First-principles data

r²SCAN run on a-InGaZnO4 at a low density of 5.24 g/cm³, Ga atom (bonded to 4 O; 3.58 Å from the defect) at interstitial H (charge +1; as a hydroxyl; nearest metals Ga at 2.5 Å, Zn at 2.7 Å, In at 2.9 Å, Ga at 3.0 Å and In at 3.0 Å) (remark: not checked against measurements; a learned potential made the glass; without the cell's charged background, about 0.2 eV higher per unit of positive charge; with the core hole its sign may differ) finished: initial-state Ga 1s core-level binding energy shift relative to the Ga average in the defect-free film = -0.03 eV, Ga 1s binding energy shift in the initial-state approximation, relative to the same atom without the defect = 0.06 eV